Crystal & Space group & Functional & r2SCAN electron mean free path at 300 K [nm] \\
\hline
C3HfTi2 & #164 & phonons alone in r2SCAN, at 300 K & 20.9 \\
Ti7Cd3C4 & R-3m & phonons alone in r2SCAN, at 300 K & 7.5 \\
Mg2N9Zr7 & #164 & phonons alone in r2SCAN, at 300 K & 3.6 \\
OsRe3Tm2 & #194 & phonons alone in r2SCAN, at 300 K & 2.4 \\
BBeNZr2 & #160 & phonons alone in r2SCAN, at 300 K & 21.5 \\
AlLiNi2 & #139 & phonons alone in r2SCAN, at 300 K & 29.0 \\
Cu3Sn4 & #166 & phonons alone in r2SCAN, at 300 K & 12.3 \\
strontium disilicide & #194 & phonons alone in r2SCAN, at 300 K & 9.2 \\